Computed values

Formula, Case, Functional, Remark, Half the slab's total excess 2D stress along the 7.14 Å lattice vector (tensile positive) [N/m], "Surface excess stress per side of the slab, at right angles to the 7.14 Å cell axis (negative if compressive) [N/m]", per-face excess shear stress magnitude along the 7.14 Å cell vector [N/m]
a free-standing (111) film of 5 cation layers cut from polar orthorhombic (Pca21) Hf0.5Zr0.5O2, "polar axis c, Hf and Zr in alternate planes, with 1 NH3 taken up on each face per 45 Å² cell", r2SCAN+rVV10, not checked against measurements; includes the effect of the field from its faces' net charge, 2.05, 1.47, 0.45